Computed values

orthorhombic CoGe4La2Pt (space group Amm2, no. 38)
functional: r²SCAN
Pt 5d orbital occupancy per atom: 8.9
centroid of the occupied Pt 5d PDOS (E_F = 0): -4.10 eV
Ge 4s orbital occupancy per atom: 1.4
centroid of the occupied Ge 4s PDOS (E_F = 0): -8.85 eV
Ge 4p orbital occupancy per atom: 2.8
centroid of the occupied Ge 4p PDOS (E_F = 0): -3.18 eV

tetragonal Ba7O2Sb3 (space group I4/mmm, no. 139)
functional: r2SCAN+rVV10
O 2p orbital occupancy per atom: 5.3
centroid of the occupied O 2p PDOS (E_F = 0): -4.37 eV

tetragonal CaHf2Ir3 (space group P4/mmm, no. 123)
functional: r²SCAN
Hf 5d orbital occupancy per atom: 3.0
centroid of the occupied Hf 5d PDOS (E_F = 0): -3.75 eV
Ir 5d orbital occupancy per atom: 8.1
centroid of the occupied Ir 5d PDOS (E_F = 0): -3.16 eV

monoclinic Bi2In8Rh (space group Cm, no. 8)
functional: r²SCAN
Rh 4d orbital occupancy per atom: 8.5
centroid of the occupied Rh 4d PDOS (E_F = 0): -2.46 eV
In 5s orbital occupancy per atom: 1.2
centroid of the occupied In 5s PDOS (E_F = 0): -5.16 eV
In 5p orbital occupancy per atom: 1.8
centroid of the occupied In 5p PDOS (E_F = 0): -3.47 eV

tetragonal Co2MgZr3 (space group P4/mmm, no. 123)
functional: r²SCAN
Zr 4d orbital occupancy per atom: 3.3
centroid of the occupied Zr 4d PDOS (E_F = 0): -1.97 eV
Co 3d orbital occupancy per atom: 7.7
centroid of the occupied Co 3d PDOS (E_F = 0): -2.49 eV

LiLuF4 (space group I41/a)
functional: r²SCAN
Lu 5d orbital occupancy per atom: 0.9
occupied Lu 5d band centre relative to the VBM: -2.85 eV
Lu 4f orbital occupancy per atom: 14
occupied Lu 4f band centre relative to the VBM: -0.25 eV
F 2p orbital occupancy per atom: 5.6
occupied F 2p band centre relative to the VBM: -2.00 eV

Rb3KAu2Sb2 (space group Pm)
functional: r2SCAN+rVV10
Rb 4p orbital occupancy per atom: 6.0
occupied Rb 4p band centre relative to the VBM: -12.09 eV
K 3p orbital occupancy per atom: 6.0
occupied K 3p band centre relative to the VBM: -14.86 eV
Au 5d orbital occupancy per atom: 9.8
occupied Au 5d band centre relative to the VBM: -3.66 eV

cubic AuCr4S8 (space group F-43m, no. 216)
functional: r²SCAN
Au 5d orbital occupancy per atom: 9.3
centroid of the occupied Au 5d PDOS (E_F = 0): -4.10 eV
Cr 3d orbital occupancy per atom: 4.7
centroid of the occupied Cr 3d PDOS (E_F = 0): -2.24 eV
S 3p orbital occupancy per atom: 4.5
centroid of the occupied S 3p PDOS (E_F = 0): -3.04 eV

CH3N5 (space group P212121)
functional: r2SCAN+rVV10
C 2p orbital occupancy per atom: 2.0
occupied C 2p band centre relative to the VBM: -6.67 eV
H 1s orbital occupancy per atom: 0.5
occupied H 1s band centre relative to the VBM: -8.17 eV
N 2p orbital occupancy per atom: 3.6
occupied N 2p band centre relative to the VBM: -4.92 eV

Pd6PtIn (space group C2/m)
functional: r²SCAN
Pd 4d orbital occupancy per atom: 9.3
centroid of the occupied Pd 4d PDOS (E_F = 0): -2.52 eV
Pt 5d orbital occupancy per atom: 9.0
centroid of the occupied Pt 5d PDOS (E_F = 0): -2.76 eV
In 5s orbital occupancy per atom: 1.1
centroid of the occupied In 5s PDOS (E_F = 0): -6.39 eV

triclinic C12H44Cl6N6O4 (space group P-1, no. 2)
functional: r2SCAN+rVV10
C 2p orbital occupancy per atom: 2.9
occupied C 2p band centre relative to the VBM: -5.12 eV
H 1s orbital occupancy per atom: 0.6
occupied H 1s band centre relative to the VBM: -5.60 eV
O 2p orbital occupancy per atom: 5.0
occupied O 2p band centre relative to the VBM: -3.51 eV

monoclinic dimanganese arsenide (Mn2As) (space group Pm, no. 6)
functional: r²SCAN
Mn 3d orbital occupancy per atom: 5.6
centroid of the occupied Mn 3d PDOS (E_F = 0): -3.33 eV
As 4s orbital occupancy per atom: 1.7
centroid of the occupied As 4s PDOS (E_F = 0): -12.59 eV
As 4p orbital occupancy per atom: 4.2
centroid of the occupied As 4p PDOS (E_F = 0): -4.73 eV

tetragonal PtRh2Sb (space group P4/mmm, no. 123)
functional: r²SCAN
Rh 4d orbital occupancy per atom: 8.4
centroid of the occupied Rh 4d PDOS (E_F = 0): -2.70 eV
Pt 5d orbital occupancy per atom: 9.0
centroid of the occupied Pt 5d PDOS (E_F = 0): -3.82 eV
Sb 5s orbital occupancy per atom: 1.6
centroid of the occupied Sb 5s PDOS (E_F = 0): -10.46 eV

monoclinic Ba6I5Sb (space group C2/m, no. 12)
functional: r2SCAN+rVV10
I 5p orbital occupancy per atom: 5.7
centroid of the occupied I 5p PDOS (E_F = 0): -5.67 eV

MnPdRhO6 (space group P-31c)
functional: r²SCAN
Mn 3d orbital occupancy per atom: 4.9
centroid of the occupied Mn 3d PDOS (E_F = 0): -3.92 eV
Pd 4d orbital occupancy per atom: 7.8
centroid of the occupied Pd 4d PDOS (E_F = 0): -4.60 eV
Rh 4d orbital occupancy per atom: 6.9
centroid of the occupied Rh 4d PDOS (E_F = 0): -3.59 eV

orthorhombic GeNi2Si (space group Pmn21, no. 31)
functional: r²SCAN
Ni 3d orbital occupancy per atom: 8.9
centroid of the occupied Ni 3d PDOS (E_F = 0): -2.82 eV
Ge 4s orbital occupancy per atom: 1.5
centroid of the occupied Ge 4s PDOS (E_F = 0): -9.30 eV
Ge 4p orbital occupancy per atom: 2.9
centroid of the occupied Ge 4p PDOS (E_F = 0): -4.42 eV

BNH2F2 (space group Cmc21)
functional: r2SCAN+rVV10
F 2p orbital occupancy per atom: 5.5
occupied F 2p band centre relative to the VBM: -2.66 eV

tetragonal La2PdRh3Si4 (space group P-4m2, no. 115)
functional: r²SCAN
Pd 4d orbital occupancy per atom: 9.2
centroid of the occupied Pd 4d PDOS (E_F = 0): -4.02 eV
Si 3p orbital occupancy per atom: 2.7
centroid of the occupied Si 3p PDOS (E_F = 0): -3.41 eV

monoclinic GaNi2P (space group P21/c, no. 14)
functional: r²SCAN
Ni 3d orbital occupancy per atom: 8.8
centroid of the occupied Ni 3d PDOS (E_F = 0): -2.73 eV
Ga 4s orbital occupancy per atom: 1.3
centroid of the occupied Ga 4s PDOS (E_F = 0): -6.95 eV
Ga 4p orbital occupancy per atom: 2.2
centroid of the occupied Ga 4p PDOS (E_F = 0): -4.32 eV

fergusonite-type europium orthotantalate
functional: r²SCAN
O 2p orbital occupancy per atom: 4.8
occupied O 2p band centre relative to the VBM: -2.47 eV

hexagonal GeIrSr (space group P-6m2, no. 187)
functional: r²SCAN
Ir 5d orbital occupancy per atom: 8.3
centroid of the occupied Ir 5d PDOS (E_F = 0): -2.55 eV
Ge 4s orbital occupancy per atom: 1.6
centroid of the occupied Ge 4s PDOS (E_F = 0): -9.15 eV
Ge 4p orbital occupancy per atom: 3.1
centroid of the occupied Ge 4p PDOS (E_F = 0): -3.34 eV

rhombohedral Pd2S3Tl (space group R-3m, no. 166)
functional: r²SCAN
Tl 6s orbital occupancy per atom: 1.9
occupied Tl 6s band centre relative to the VBM: -4.57 eV
Tl 6p orbital occupancy per atom: 0.9
Pd 4d orbital occupancy per atom: 8.8
occupied Pd 4d band centre relative to the VBM: -2.94 eV
S 3p orbital occupancy per atom: 4.5

tetragonal AgAl2FeIr2Ti2 (space group P-4m2, no. 115)
functional: r²SCAN
Ag 4d orbital occupancy per atom: 9.7
centroid of the occupied Ag 4d PDOS (E_F = 0): -6.10 eV
Al 3p orbital occupancy per atom: 2.5
centroid of the occupied Al 3p PDOS (E_F = 0): -3.88 eV

tetragonal Ag2BaO7Ta2 (space group I4/mmm, no. 139)
functional: r²SCAN
O 2p orbital occupancy per atom: 5.0
occupied O 2p band centre relative to the VBM: -2.64 eV